Computed values

## a-InGaZnO4 at a low density of 4.75 g/cm³, In atom (bonded to 5 O; 3.33 Å from the defect) at interstitial H (charge -1; as a hydroxyl; nearest metals Zn at 2.4 Å, In at 2.5 Å, Zn at 2.5 Å, Zn at 2.9 Å and Ga at 3.1 Å)
r²SCAN results
remark: such values missed their lab check, which had only other elements; a learned potential made the glass; metals trap two of the electrons, and in HSE06 such forms are almost never as stable as charge +1
¹¹⁵In NMR quadrupolar coupling parameter C_Q: 216 MHz
quadrupolar asymmetry: 0.79

## amorphous SiO2 with 4.1 Si-CH3 per nm², O atom (in a molecule with no bond to the surface; bonded to C and Si; one of 3 alike) of intact adsorbed SiPh(OMe)3, coverage 0.69 per nm²
r2SCAN+rVV10 results
remark: one small patch, and a learned potential made the glass
d(O–C): 1.43 Å
d(O–Si): 1.63 Å
height z (z = 0 at the top heavy atom of the adsorbate-free surface): 0.6 Å